DFT results

When Ti(SO4)2·2H2O in P21/c is calculated with r²SCAN+rVV10, the energy above the convex hull is 3 meV/atom, the crystal binding energy relative to isolated atoms is 4.52 eV/atom and the volumetric mass density is 2.61 g/cc.

When bismuth nickel iridium oxide (BiNiIrO6) in P42nm is calculated with r²SCAN+U, the Ni-projected spin moment magnitude from a calculation with spin-orbit coupling is 1.68 μB and the Ir-projected spin moment magnitude from a calculation with spin-orbit coupling is 0.69 μB.

We ran r2SCAN on Ta5N6 in P63/mcm and found that its Ta 5d electron count per atom (filled states) is 3.2, its centroid of the occupied Ta 5d PDOS (E_F = 0) is -5.09 eV, its N 2p electron count per atom (filled states) is 4.1 and its centroid of the occupied N 2p PDOS (E_F = 0) is -6.07 eV.

We ran HSE06 on magnesium zinc fluoride (MgZn3F8) in Cm and found that its computed lowest direct bandgap is 7.02 eV and its computed SOC-corrected band gap is 6.56 eV.

When Ba2SrWO6 in P21/c is calculated with r2SCAN, the effective mass of holes at 14° to the c-axis is 3.1 m0, the effective mass of holes at 14° to the bc-plane normal is 8.2 m0 and the m_h* along b is 9.3 m0.

We ran r2SCAN on NaLi3BaB6O12 in R-3 and found that its Li quadrupolar coupling magnitude is 0.220 MHz, its Li NQR frequency ν_NQR (highest line) is 0.112 MHz, its V_zz(Ba) is 1.96 ×10²¹ V/m², its quadrupole asymmetry parameter for barium is 0.00, its Ba quadrupolar coupling magnitude is 11.2 MHz and its Ba NQR frequency ν_NQR (highest line) is 5.59 MHz.

We ran r²SCAN+rVV10 on tantalum niobium tungsten sulfide (TaNbW2S8) in Pmm2 and found that its D(E_F) is 0.37 per eV per atom.

We ran r2SCAN on Sr2In2Ge3 in C2/m and found that its shear modulus is 26.9 GPa, its Young's modulus E is 67.2 GPa, its Poisson's ratio is 0.25, its volumetric mass density is 5.35 g/cc, its inverse volume compressibility is 44.3 GPa and its universal anisotropy index A^U is 0.30.

When Zr3SeCl7 in P3m1 is calculated with HSE06, the computed bandgap energy is 1.25 eV.

When yttrium oxybromide (YOBr) in R-3m is calculated with r²SCAN+rVV10, the average electron effective mass is 1.20 m0.

We ran r2SCAN on the Rh-In-Bi compound RhInBi in F-43m and found that its unscreened plasma energy of the conduction electrons is 5.55 eV, its energy of the lowest plasmon mode is 12.52 eV, its percentage of solar radiation absorbed by an opaque slab is 39 %, its visible transmittance T_vis at a film thickness of 10 nm is 19 % and its mean ε2 over 800–2500 nm (interband only, no Drude term) is 23.

When manganese tin fluoride (MnSnF4) in C2 is calculated with r²SCAN+U+rVV10, the cell volume per atom is 15.0 Å3/atom.